DFT results

Ruddlesden-Popper SrLa2Al2O7 (I4/mmm), plane: (0 0 1), along: 1 0 0 by r2SCAN → ideal shear strength of the (001) planes along a 15.6 GPa, shear strain at the peak stress 16 %
Ir2OsO6 (P4_2/mnm), plane: (0 0 1), along: 1 0 0 by r2SCAN → ideal shear strength of the (001) planes along a 41.0 GPa, shear strain at the peak stress 35 %
NiAl2O4 (I-42d), plane: (0 0 1), along: 1 0 0 by r2SCAN → ideal shear strength of the (001) planes along a 27.7 GPa, shear strain at the peak stress 22 %